{"formula": "HfTiB2", "sg": "R-3m", "xc": "PET-OMAD-S (machine-learned potential)", "cell volume per atom [Å^3/atom]": 12.5}
{"formula": "Ca₂InSb", "sg": "Amm2", "xc": "LAK", "cell volume per atom [Å^3/atom]": 31.5}
{"formula": "Cs₂CuAlCl₆", "sg": "Fm3̄m", "xc": "PET-OMAD-S (machine-learned potential)", "cell volume per atom [Å^3/atom]": 23.7}
{"formula": "HfTi₃N₄", "sg": "Cmmm", "xc": "PBEsol", "cell volume per atom [Å^3/atom]": 9.9}